- RbScSeTe (space group No. 1): PBEsol mean electronic relative permittivity 7.549, long-wavelength refractive index (mean over directions) 2.748
- Cd₃MgSe₂Te₂ (space group No. 35): PBEsol (remark: doubtful) mean electronic relative permittivity 7.502, mean lattice thermal conductivity at 300 K 3.675 W/(m K), mean lattice thermal conductivity at 300 K with a single isotope of each element 3.728 W/(m K), long-wavelength refractive index (mean over directions) 2.739